First-principles data

Si(100)-(2×1), with one H on each dimer atom, etch step (*Si)2(*SiH)SiH + HCl(g) → (*Si)2SiHCl + *SiH2 (HCl breaking the Si-Si dimer bond; doped with As; As in place of a subsurface Si, two bonds from the site), 1.18 nm² cell
functional: transition-state theory on HSE06-D3(BJ)//r2SCAN+rVV10
remark: r2SCAN+rVV10 missed its lab check on barriers; a state is metallic, and so sensitive to the k-mesh; for very heavy doping, and the dopant's effect is uncertain by about 0.1 eV; its electronic state is in doubt
log10 of the rate of crossing the barrier in s⁻¹ (from the gas at 1 Torr, per free site, 25 °C): -13.6
log10 of the rate of crossing the barrier in s⁻¹ (from the gas at 1 Torr, per free site, 250 °C): -6.0
log10 of the rate of crossing the barrier in s⁻¹ (from the gas at 1 Torr, per free site, 600 °C): -1.8
log10 of the rate constant of crossing the barrier in s⁻¹ (from the adsorbed state, 25 °C): -7.3
log10 of the rate constant of crossing the barrier in s⁻¹ (from the adsorbed state, 250 °C): 1.2

bare Si(001)-2×1 surface with one Sn atom occupying the closest equivalent top-layer position that has no bond to the site, reaction SiH3CH3(g) → SiH2CH3* + H* (dissociative adsorption) at the two atoms of one dimer (bare Si and bare Si), 2.36 nm² slab cell
functional: transition-state theory on r2SCAN+rVV10
remark: this method missed its lab check on barriers
log10 of the rate of crossing the barrier in s⁻¹ (from the gas at 1 Torr, per free site, 400 °C): 3.4
log10 of the rate of crossing the barrier in s⁻¹ (from the gas at 1 Torr, per free site, 600 °C): 3.1
log10 of the rate of crossing the barrier in s⁻¹ (from the gas at 1 Torr, per free site, 800 °C): 2.9
log10 of the rate of crossing the barrier in s⁻¹ (from the gas at 1 Torr, per free site, 1000 °C): 2.9
log10 of the rate constant of crossing the barrier in s⁻¹ (from the adsorbed state, 400 °C): 9.3
log10 of the rate constant of crossing the barrier in s⁻¹ (from the adsorbed state, 600 °C): 10.0

4H-SiC(11-20):H, reaction SiCl2(g) + H* → SiHCl2* (insertion in a surface bond) at a surface Si atom, 1.07 nm² slab cell
functional: transition-state theory on r2SCAN+rVV10
remark: not checked against measurements
log10 of the rate of crossing the barrier in s⁻¹ (from the gas at 1 Torr, per free site, 1100 °C): 0.5
log10 of the rate of crossing the barrier in s⁻¹ (from the gas at 1 Torr, per free site, 1350 °C): 0.7
log10 of the rate of crossing the barrier in s⁻¹ (from the gas at 1 Torr, per free site, 1600 °C): 0.9
log10 of the rate constant of crossing the barrier in s⁻¹ (from the adsorbed state, 1100 °C): 9.2
log10 of the rate constant of crossing the barrier in s⁻¹ (from the adsorbed state, 1350 °C): 9.7
log10 of the rate constant of crossing the barrier in s⁻¹ (from the adsorbed state, 1600 °C): 10.0

F/NH-terminated β-Si3N4(0001) (6.0 F/nm², 6.0 NH/nm²), etch step (*N)SiF3 + CHF3(g) → *N(CHF2) + SiF4(g) (CHF3 breaking the last Si-N back bond; once the site has reacted with 2 HF), lateral cell area of 1.50 nm²
functional: transition-state theory on ωB97M-V//r2SCAN+rVV10 with a CCSD(T) cluster correction
remark: r2SCAN+rVV10 missed its lab check on barriers; a lower path may exist
log10 of the rate of crossing the barrier in s⁻¹ (from the gas at 1 Torr, per free site, 25 °C): -54.9
log10 of the rate of crossing the barrier in s⁻¹ (from the gas at 1 Torr, per free site, 250 °C): -31.0
log10 of the rate of crossing the barrier in s⁻¹ (from the gas at 1 Torr, per free site, 600 °C): -18.1
log10 of the rate constant of crossing the barrier in s⁻¹ (from the adsorbed state, 25 °C): -49.7
log10 of the rate constant of crossing the barrier in s⁻¹ (from the adsorbed state, 250 °C): -23.7
log10 of the rate constant of crossing the barrier in s⁻¹ (from the adsorbed state, 600 °C): -9.8

α-phase Al2O3(0001) surface after hydroxylation, with an areal density of bridging OH of 15.3 nm⁻², reaction (O)2AlCl* + H2O → (O)2Al(OH)* + HCl (co-reactant's ligand exchange; following O-H* + AlCl3 → O-AlCl2* + HCl and then O-H* + O-AlCl2* → (O)2AlCl* + HCl; the grafted Al is bonded to two O and one OH of the surface), 1.37 nm² slab cell
functional: transition-state theory on RPBE//r2SCAN+rVV10
remark: r2SCAN+rVV10 missed its lab check on barriers; the products lie above the transition state; the saddle may be that of another motion
log10 of the rate of crossing the barrier in s⁻¹ (from the gas at 1 Torr, per free site, 100 °C): -0.3
log10 of the rate of crossing the barrier in s⁻¹ (from the gas at 1 Torr, per free site, 200 °C): 0.2
log10 of the rate of crossing the barrier in s⁻¹ (from the gas at 1 Torr, per free site, 300 °C): 0.5
log10 of the rate of crossing the barrier in s⁻¹ (from the gas at 1 Torr, per free site, 400 °C): 0.8
log10 of the rate constant of crossing the barrier in s⁻¹ (from the adsorbed state, 100 °C): 7.2
log10 of the rate constant of crossing the barrier in s⁻¹ (from the adsorbed state, 200 °C): 8.3

α-cristobalite SiO2(101) with 4.9 single Si-OH groups per nm², reaction O-GaMe2* + H2O → O-GaMe(OH)* + CH4 (co-reactant's ligand exchange; following O-H* + GaMe3 → O-GaMe2* + CH4; the grafted Ga is bonded to one O and one OH of the surface), 1.63 nm² slab cell
functional: transition-state theory on ωB97M-V//r2SCAN+rVV10 with a CCSD(T) cluster correction
remark: r2SCAN+rVV10 missed its lab check on barriers
log10 of the rate of crossing the barrier in s⁻¹ (from the gas at 1 Torr, per free site, 200 °C): -4.6
log10 of the rate of crossing the barrier in s⁻¹ (from the gas at 1 Torr, per free site, 300 °C): -3.6
log10 of the rate of crossing the barrier in s⁻¹ (from the gas at 1 Torr, per free site, 400 °C): -2.9
log10 of the rate constant of crossing the barrier in s⁻¹ (from the adsorbed state, 100 °C): -6.3
log10 of the rate constant of crossing the barrier in s⁻¹ (from the adsorbed state, 200 °C): -2.5
log10 of the rate constant of crossing the barrier in s⁻¹ (from the adsorbed state, 300 °C): -0.1

clean (10-10) face of GaN, reaction GeH4(g) → GeH3* + H* (dissociative adsorption; GeH3 goes to the N atom and H to the Ga atom) at two bonded surface atoms (bare Ga and bare N), 1.32 nm² slab cell
functional: transition-state theory on HSE06-D3(BJ)//r2SCAN+rVV10
remark: r2SCAN+rVV10 missed its lab check on barriers
log10 of the rate of crossing the barrier in s⁻¹ (from the gas at 1 Torr, per free site, 700 °C): 3.3
log10 of the rate of crossing the barrier in s⁻¹ (from the gas at 1 Torr, per free site, 900 °C): 3.2
log10 of the rate of crossing the barrier in s⁻¹ (from the gas at 1 Torr, per free site, 1100 °C): 3.2
log10 of the rate constant of crossing the barrier in s⁻¹ (from the adsorbed state, 700 °C): 9.9
log10 of the rate constant of crossing the barrier in s⁻¹ (from the adsorbed state, 900 °C): 10.2
log10 of the rate constant of crossing the barrier in s⁻¹ (from the adsorbed state, 1100 °C): 10.4

clean Si(001)-(2×1), reaction SiH4(g) → SiH3* + H* (dissociative adsorption; SiH3 goes to the Si atom and H to the Ga atom) at the two atoms of one dimer (bare Si and bare Ga), 2.36 nm² slab cell
functional: transition-state theory on rev-vdW-DF2//r2SCAN+rVV10
remark: r2SCAN+rVV10 missed its lab check on barriers; a lower path may exist
log10 of the rate of crossing the barrier in s⁻¹ (from the gas at 1 Torr, per free site, 400 °C): 0.3
log10 of the rate of crossing the barrier in s⁻¹ (from the gas at 1 Torr, per free site, 600 °C): 1.1
log10 of the rate of crossing the barrier in s⁻¹ (from the gas at 1 Torr, per free site, 800 °C): 1.6
log10 of the rate of crossing the barrier in s⁻¹ (from the gas at 1 Torr, per free site, 1000 °C): 1.9
log10 of the rate constant of crossing the barrier in s⁻¹ (from the adsorbed state, 400 °C): 7.2
log10 of the rate constant of crossing the barrier in s⁻¹ (from the adsorbed state, 600 °C): 8.4

Si(110) with H termination away from the reaction site, reaction SiH4(g) → SiH3* + H* (dissociative adsorption) at two bonded surface atoms (bare Ge and bare Ge), 1.25 nm² slab cell
functional: transition-state theory on rev-vdW-DF2//r2SCAN+rVV10
remark: r2SCAN+rVV10 missed its lab check on barriers
log10 of the rate of crossing the barrier in s⁻¹ (from the gas at 1 Torr, per free site, 400 °C): -1.6
log10 of the rate of crossing the barrier in s⁻¹ (from the gas at 1 Torr, per free site, 600 °C): -0.5
log10 of the rate of crossing the barrier in s⁻¹ (from the gas at 1 Torr, per free site, 800 °C): 0.2
log10 of the rate of crossing the barrier in s⁻¹ (from the gas at 1 Torr, per free site, 1000 °C): 0.7
log10 of the rate constant of crossing the barrier in s⁻¹ (from the adsorbed state, 400 °C): 5.8
log10 of the rate constant of crossing the barrier in s⁻¹ (from the adsorbed state, 600 °C): 7.1

bare Ge(111), with adatoms and rest atoms (2×2), etch step NF3(g) → F (on 1 Ge) + NF2 (near the surface, with no covalent bond to it) (NF3 breaking its N-F bond), lateral cell area of 1.66 nm²
functional: transition-state theory on HSE06-D3(BJ)//r2SCAN+rVV10
remark: not checked against measurements; the path was followed in a higher electronic state
log10 of the rate of crossing the barrier in s⁻¹ (from the gas at 1 Torr, per free site, 25 °C): -6.3
log10 of the rate of crossing the barrier in s⁻¹ (from the gas at 1 Torr, per free site, 250 °C): -2.4
log10 of the rate of crossing the barrier in s⁻¹ (from the gas at 1 Torr, per free site, 600 °C): -0.1
log10 of the rate constant of crossing the barrier in s⁻¹ (from the adsorbed state, 25 °C): 1.6
log10 of the rate constant of crossing the barrier in s⁻¹ (from the adsorbed state, 250 °C): 6.2

bare monoclinic HfO2(001), etch step CHF3(g) → CHF2 (on 1 Hf and 1 O) + F (on 2 Hf) (CHF3 breaking its C-F bond), 1.06 nm² cell
functional: transition-state theory on ωB97M-V//r2SCAN+rVV10
remark: not checked against measurements; the surface is metastable, as it has a lower form
log10 of the rate of crossing the barrier in s⁻¹ (from the gas at 1 Torr, per free site, 25 °C): 1.4
log10 of the rate of crossing the barrier in s⁻¹ (from the gas at 1 Torr, per free site, 250 °C): 1.6
log10 of the rate of crossing the barrier in s⁻¹ (from the gas at 1 Torr, per free site, 600 °C): 2.0
log10 of the rate constant of crossing the barrier in s⁻¹ (from the adsorbed state, 25 °C): 2.0
log10 of the rate constant of crossing the barrier in s⁻¹ (from the adsorbed state, 250 °C): 6.6
log10 of the rate constant of crossing the barrier in s⁻¹ (from the adsorbed state, 600 °C): 9.1

fluorinated rutile SnO2(110), with 9.3 F per nm², ligand transfer F* + BCl3 → Cl* + BFCl2, which hands Cl to a top Sn atom (originally bonded to 5 O and 1 F), 1.29 nm² cell
functional: transition-state theory on r2SCAN+rVV10
remark: this method missed its lab check on barriers; its electronic state is in doubt; sensitive to the slab's thickness
log10 of the rate of crossing the barrier in s⁻¹ (from the gas at 1 Torr, per free site, 150 °C): -1.9
log10 of the rate of crossing the barrier in s⁻¹ (from the gas at 1 Torr, per free site, 250 °C): -1.3
log10 of the rate of crossing the barrier in s⁻¹ (from the gas at 1 Torr, per free site, 350 °C): -1.0
log10 of the rate constant of crossing the barrier in s⁻¹ (from the adsorbed state, 150 °C): 4.5
log10 of the rate constant of crossing the barrier in s⁻¹ (from the adsorbed state, 250 °C): 5.8
log10 of the rate constant of crossing the barrier in s⁻¹ (from the adsorbed state, 350 °C): 6.7